First-principles data

- H-covered ZrN(100) at a coverage of 9.5 H atoms/nm², starting from the clean surface, reaction 1/2 H2(g) → H(surface), lateral cell area of 0.84 nm²: rev-vdW-DF2//r2SCAN+rVV10 (remark: not checked against measurements) mean reaction energy (from zero up to this coverage) 0.00 eV, mean reaction energy (from 7.2 per nm² up to this coverage) -0.07 eV
- bare Rh(111) following chlorine adsorption, 1.3 × 10¹⁴ cm⁻² Cl added, reaction HCl(g) → Cl(surface) + 1/2 H2(g), lateral cell area of 0.75 nm²: r2SCAN+rVV10 (remark: this method missed its lab check; its electronic state is in doubt; r2SCAN+rVV10's magnetism here may be an artefact) mean reaction energy (from zero up to this coverage) -1.48 eV
- silicon (100) surface, initially bare with p(2×2) buckled dimers, with 10.2 × 10¹⁴ S atoms/cm² adsorbed, reaction H2S(g) → S(surface) + H2(g), lateral cell area of 1.18 nm²: HSE06//r2SCAN+rVV10 (remark: r2SCAN+rVV10 missed its lab check on metals; a rebuilt layer, which a real surface needn't reach) mean reaction energy (from zero up to this coverage) -1.18 eV
- initially clean anatase TiO2(001) after substitution of 3.1 O atoms per nm², each by 2 Br, reaction O(surface) + 2 HBr(g) → 2 Br(surface) + H2O(g), lateral cell area of 1.28 nm²: HSE06//r2SCAN+rVV10 (remark: not checked against measurements; a rebuilt layer, which a real surface needn't reach; the starting surface has a lower form) mean reaction energy (from 1.6 per nm² up to this coverage) -0.59 eV
- NbN(100), bare before modification, with each of 5.2 N per nm² replaced by 3 Cl, reaction N(surface) + 3/2 Cl2(g) → 3 Cl(surface) + 1/2 N2(g), lateral cell area of 0.78 nm²: RPBE//r2SCAN+rVV10 (remark: not checked against measurements; a rebuilt layer, which a real surface needn't reach; the slab may be too thin) mean reaction energy (from zero up to this coverage) -3.03 eV
- SrTiO3(001) (tetragonal, TiO2-terminated), starting from the bare surface, with 5.0 O per square nanometre exchanged for 2 F apiece, reaction O(surface) + F2(g) → 2 F(surface) + 1/2 O2(g), lateral cell area of 1.21 nm²: r2SCAN+rVV10 (remark: not checked against measurements; a rebuilt layer, which a real surface needn't reach; the slab may be too thin) mean reaction energy (from zero up to this coverage) -5.58 eV
- initially bare Au(100), after adsorbing 5.9 I per nm², reaction 1/2 I2(g) → I(surface), 1.34 nm² cell: rev-vdW-DF2//r2SCAN+rVV10 (remark: r2SCAN+rVV10 missed its lab check) mean reaction energy (from zero up to this coverage) -1.21 eV, mean reaction energy (from 3.0 per nm² up to this coverage) -1.13 eV
- Ge(100)-(2×1) with singly Cl-capped dimer atoms and 1.6 O/nm² adsorbed, reaction O(g) → O(surface), lateral cell area of 1.28 nm²: RPBE//r2SCAN+rVV10 (remark: r2SCAN+rVV10 missed its lab check on metals; a rebuilt layer, which a real surface needn't reach) mean reaction energy (from zero up to this coverage) -4.75 eV